low-density a-InGaZnO₄ (ρ = 5.53 g/cm³), O atom (bonded to 3 In and 1 Ga; 2.75 Å from the defect) at an O vacancy holding one H (charge +1; as H on metal; the missing O was bonded to 2 In, 1 Ga and 1 Zn; nearest metals Ga at 1.8 Å, In at 2.2 Å, In at 2.6 Å, Zn at 3.6 Å and Zn at 3.7 Å); r2SCAN (remark: not checked against measurements; a learned potential made the glass; includes a lasting rearrangement of the glass; without the cell's charged background, about 0.2 eV higher per unit of positive charge; with the core hole its sign may differ); initial-state O 1s binding-energy shift (relative to its element's mean in the defect-free film) 0.15 eV; initial-state O 1s binding-energy shift (relative to the same atom without the defect) 0.22 eV